Calculated properties

Formula; Symmetry; Case; Functional; Remark; Result
WS3; P-42_1m, no. 113; -; r2SCAN; doubtful: it includes the strain energy of another functional's geometry; ΔH_f -0.28 eV/atom
Hf2S; P6_3/mmc, no. 194; biaxially strained by -0.8% in the (0001) plane; AM05; -; density of electronic states g(E) within roughly 0.2 eV on either side of the Fermi level 0.438 states/eV per atom